Simulation summary

Crystal; Symmetry; Case; Functional; Remark; Result; experiment
bare Mo(110); -; Mg atom (bonded to 2 C, and to 4 Mo of the surface) of intact adsorbed MgCp2, coverage 0.89 per nm²; PBEsol ΔSCF on r²SCAN+rVV10 geometries; "its lab check passed, but had no case like this; partly dissociated, with a bond stretched by over 18%; its calibration, in a metal, may not carry over"; core-level Mg 2p3/2 binding energy (from the Fermi level, calibrated to one measured line) 49.67 eV; -
free-standing (001) slab of polar orthorhombic (Pca21) HfO2 with 6 cation layers; -; polar axis c, 1×2 cell, with 2 × (OH⁻ added on the positive face and H⁺ added on the negative face), doped with 1 Nb for Hf and 1 N for O per 52 Å² cell, dopants in the middle layers; r²SCAN on r²SCAN+rVV10 geometries; not checked against measurements; solution energy (taking up monoclinic NbON and giving off monoclinic HfO2) 0.547 eV per Nb; -
third intermediate in the aqueous cleavage of the Si-N bond of Si(NH2)3-NHSi(CH3)3 (a cluster model of SiCN) by HF2⁻; -; "3 further explicit waters, etchant at 1 mol/L, associative path; at this point: adduct"; B3LYP-D4/C-PCM; -; "Si-N distance (bond to the leaving group) 2.038 Å; Si-F distance (new bond) 1.732 Å; angle between the new bond and the bond to the leaving group 178 degrees"; -
*Al(N(CH3)2)3 + *IrCl(CO)3 → *Al(N(CH3)2)3Cl + *Ir(CO)3 step over the Al–Ir-terminated IrAl (110) facet; -; -; r²SCAN+rVV10//rev-vdW-DF2; "the same calculation in rev-vdW-DF2 missed its lab check; a much lower path may exist"; activation barrier from the separately adsorbed reactants 1.24 eV; -
amorphous HfO2 surface with an OH density of 6.7 nm⁻²; -; "reaction O-[C3H9Si]* + HfI4 → O-HfI3* + [C3H9Si]I at a full inhibitor layer of (dimethylamino)trimethylsilane (bound by SiMe3(NMe2) + H* → SiC3H9* + C2H7N; 2.5 per nm²), surface cell area 1.19 nm², p = 10 Pa"; transition-state theory on r²SCAN+rVV10; "not checked against measurements; from a constrained structure, not a true saddle; one patch of a glass that a learned potential made; with estimated vibrations"; "Arrhenius activation energy of the reaction from the adsorbed state (250 °C) 0.89 eV; log10 of the prefactor of the reaction from the adsorbed state in s⁻¹ (250 °C) 13.1; log10 of the rate constant of the reaction from the adsorbed state in s⁻¹ (250 °C) 4.5; log10 of the reaction probability per collision (250 °C) -5.2"; -
amorphous Ga2O3; -; "O atom (neighbours Ga at 1.85 Å (which has 4 O), Ga at 1.89 Å (4 O), Ga at 1.96 Å (5 O); 3.46 Å from the defect) at an O vacancy holding one H (charge 0; as H on metal; the missing O was bonded to 3 Ga; nearest metals Ga at 1.6 Å, Ga at 2.0 Å, Ga at 2.1 Å, Ga at 3.3 Å and Ga at 3.4 Å)"; HSE06 on r²SCAN geometries; "a learned potential made the glass; this form is never the stable one in HSE06"; "net s spin on the atom (in its PAW sphere) 0.006 electrons; net p spin on the atom (in its PAW sphere) 0.035 electrons"; -
amorphous oxide of Ga and Zn in the atomic ratio 1:1; -; "O atom (bonded to 3 Ga; 3.58 Å from the defect) at interstitial H (charge +1; as a hydroxyl; nearest metals Ga at 2.4 Å, Ga at 2.4 Å, Ga at 2.9 Å, Ga at 3.1 Å and Ga at 3.7 Å)"; LAK on r²SCAN geometries; "such values missed their lab check; a learned potential made the glass"; quadrupole coupling C_Q of ¹⁷O 5.02 MHz; -
an isolated pair of neutral Tc and W atoms; -; lowest electronic state found, positive if the W end is positive; scalar-relativistic r²SCAN; -; "dipole moment (1.4 Å apart) -0.43 D; dipole moment (1.5 Å apart) -0.06 D; dipole moment (1.6 Å apart) 0.03 D; dipole moment (1.8 Å apart) -0.18 D; dipole moment (2 Å apart) -0.08 D"; -
MFM capacitor at V = 0 (film: Pca21 Hf0.5Zr0.5O2 (111), both electrodes: Ru (0001)); -; 6 cation planes thick, ordered alloy, hcp Ru strained to fit the film, abrupt single-domain model, polarization counted from cubic fluorite, with 1 O added for each outermost cation at its top interface, polarized away from the top interface; PBEsol with a finer k-mesh on r²SCAN+rVV10 geometries; "not checked against measurements; includes any change in the interface's reconstruction"; energy change from the stoichiometric interface (relative to O2 at 0 K, uncorrected) -2.23 eV per O added; -
pair of neutral Ge and Cd atoms in vacuum; -; most stable electronic state found, plus sign indicates excess positive charge on the Cd side; scalar-relativistic r²SCAN; -; "dipole moment (0.8 Å apart) -1.11 D; dipole moment (0.9 Å apart) 0.28 D; dipole moment (1 Å apart) -0.39 D; dipole moment (1.1 Å apart) -0.97 D; dipole moment (1.2 Å apart) -0.49 D; dipole moment (1.3 Å apart) -0.08 D"; -
α-quartz SiO2; -; Pt interstitial, charge -1, spin 1/2, about C1 symmetry, nucleus: O with 2 Si at 1.61 Å, 2.81 Å from the atom with the most spin; HSE06; this charge is never the stable one; net p spin on the atom (in its PAW sphere) 0.004 electrons; -
amorphous oxide of Ga and Zn in the atomic ratio 1:5; -; "O atom (bonded to 3 Zn; 2.53 Å from the defect) at interstitial H (charge -1; as H on metal; nearest metals Zn at 1.6 Å, Zn at 1.7 Å, Zn at 3.2 Å, Zn at 3.2 Å and Zn at 3.2 Å)"; r²SCAN; "such values missed their lab check; a learned potential made the glass; usually not the lowest form at this charge"; "quadrupole coupling C_Q of ¹⁷O 4.13 MHz; field-gradient asymmetry η 0.47"; -
pair of neutral P and Se atoms in vacuum; -; lowest-energy state found, classical scattering from the repulsive branch, as a function of c.m. collision energy; scalar-relativistic ωB97M-V; not checked against measurements; "momentum-transfer cross section (at 100 eV) 3.58 Å²; momentum-transfer cross section (at 300 eV) 2.05 Å²; momentum-transfer cross section (at 1000 eV) 1.02 Å²; momentum-transfer cross section (at 3000 eV) 0.479 Å²"; -
gas-phase ion-pair formation e⁻ + ZnH(hmds) → Zn(hmds)⁺ + H⁻ + e⁻; -; hmds: bis(trimethylsilyl)amido; PBE0-D3(BJ)//ωB97X-D3(BJ); not checked against measurements; thermochemical threshold energy at 0 K 10.00 eV; -
clean C54 TiSi2(001) surface; -; N atom (bonded to 2 Si and 2 Ti of the surface) of adsorbed atomic N, coverage = 0.64/nm2; PBEsol ΔSCF on r²SCAN+rVV10 geometries; "its lab check passed, but had no case like this; the thin slab distorts; the surface is metastable, as it has a lower form"; core-level N 1s binding energy (from the Fermi level, calibrated to one measured line) 396.96 eV; -
amorphous InGaZnO4 of low density (5.24 g/cm³); -; "O atom (neighbours Ga at 1.82 Å (which has 3 O), Zn at 1.86 Å (3 O), In at 2.24 Å (5 O); 2.65 Å from the defect) at an O vacancy holding one H (charge +1; as H on metal; the missing O was bonded to 2 Ga and 2 Zn; nearest metals Ga at 1.8 Å, Ga at 1.9 Å, Zn at 2.6 Å, Zn at 3.3 Å and Zn at 3.6 Å)"; LAK on r²SCAN geometries; "such values missed their lab check; a learned potential made the glass"; "quadrupole coupling C_Q of ¹⁷O 5.33 MHz; field-gradient asymmetry η 0.67"; -
V_O defect in the interface region of GeO2 on Ge(001); -; 0.8 Å into Ge from interface 2, 2-fold Ge-coordinated site; HISS; "one site in one model; shallow levels aren't counted"; stable charge across the gap of Ge 0.00 e; -
slab of Si0.5Ge0.5(100) with OH and H bonded to the Si and Ge atoms of each dimer, respectively, on alternating sides of the row; -; etch step (*Ge)(*GeH)(*Si)Si(OH) + HF(g) → (*Ge)(*Si)SiF(OH) + *GeH2 (HF breaking the Si-Ge dimer bond), Si site with initial bond lengths Si–O 1.66 Å, Si–Si 2.36 Å, Si–Ge 2.40 and 2.46 Å, cleavage of the 2.46 Å bond, 1.22 nm² surface cell; transition-state theory on HSE06-D3(BJ)//r²SCAN+rVV10 with a ωB97M-V cluster correction; "r2SCAN+rVV10 missed its lab check on barriers; one random arrangement of the alloy"; "log10 of the rate of crossing the barrier in s⁻¹ (from the gas at 1 Torr, per free site, 25 °C) -15.7; log10 of the rate of crossing the barrier in s⁻¹ (from the gas at 1 Torr, per free site, 250 °C) -7.8; log10 of the rate of crossing the barrier in s⁻¹ (from the gas at 1 Torr, per free site, 600 °C) -3.5; log10 of the rate constant of crossing the barrier in s⁻¹ (from the adsorbed state, 25 °C) -14.5; log10 of the rate constant of crossing the barrier in s⁻¹ (from the adsorbed state, 250 °C) -2.7; log10 of the rate constant of crossing the barrier in s⁻¹ (from the adsorbed state, 600 °C) 3.5"; -
180° domain wall on the (21-30) plane in wurtzite AlN; -; IDB* wall with one kink per 2.5 unit cells, moving by kink propagation, -1% biaxial strain in the basal plane; PBEsol; not checked against measurements; "wall energy 303.2 mJ/m²; barrier for the whole wall to move one step 204.4 mJ/m²; change in polarization across the wall 277.3 μC/cm²"; -
rutile-type NiF2; -; -; rev-vdW-DF2; "not checked against measurements; open d shells are described poorly without a U"; formation energy -1.8 eV/atom; formation enthalpy -651.5 kJ/mol (298 K)
As2 Se3; C2/m; W substitutional on As, 4i site, CN = 6 (Se), mean d = 2.68 Å; r²SCAN+rVV10; -; "Bader charge of the W atom (defect charge +3) 1.54 e; Bader charge of the W atom (defect charge +1) 1.40 e; Bader charge of the W atom (defect charge 0) 1.41 e; Bader charge of the W atom (defect charge -4) 1.18 e"; -
pair of neutral As and Te atoms in vacuum; -; best candidate found for the electronic ground state; scalar-relativistic r²SCAN; -; "highest occupied orbital energy (0.3 Å apart) -2.80 eV; highest occupied orbital energy (0.35 Å apart) -1.43 eV; highest occupied orbital energy (0.45 Å apart) -2.61 eV; highest occupied orbital energy (0.5 Å apart) -3.67 eV; highest occupied orbital energy (0.6 Å apart) -2.92 eV; highest occupied orbital energy (0.7 Å apart) -2.63 eV"; -
reaction Al(N(CH3)2)(Me-amd)* → Al(Me-amd)* + N(CH3)2* on Al-terminated RuAl(100); -; Me-amd: N,N'-dimethylacetamidinate; harmonic transition-state theory on r²SCAN+rVV10//rev-vdW-DF2; the same calculation in rev-vdW-DF2 missed its lab check on barriers; "log10 of the forward rate constant in s⁻¹ (200 °C) 2.1; log10 of the forward rate constant in s⁻¹ (300 °C) 4.2; log10 of the forward rate constant in s⁻¹ (400 °C) 5.7; log10 of the backward rate constant in s⁻¹ (300 °C, per site at unit coverages) 11.3"; -
reaction Ni(CH2CHCH2)(Cp)* → Ni(CH2CCH2)(Cp)* + H* on Si-terminated NiSi2(111); -; -; harmonic transition-state theory on optB88-vdW//rev-vdW-DF2; "the same calculation in rev-vdW-DF2 missed its lab check on barriers; only an estimate, as no saddle converged"; "log10 of the forward rate constant in s⁻¹ (200 °C) 3.8; log10 of the forward rate constant in s⁻¹ (300 °C) 5.5; log10 of the forward rate constant in s⁻¹ (400 °C) 6.7; log10 of the backward rate constant in s⁻¹ (300 °C, per site at unit coverages) 1.2; log10 of the reaction probability per collision from the gas (300 °C) 0.0"; -